DFT results

CaSn (Cmcm), -2% uniaxial strain along [001] by DFT (PBE) -> maximum first-shell bond length around calcium 3.805 Å, strain averaged over the two transverse directions 0.515 %
matlockite-type CaFCl by r2SCAN meta-GGA (remark: without LO-TO splitting) -> highest-frequency Γ mode without LO–TO splitting 351 1/cm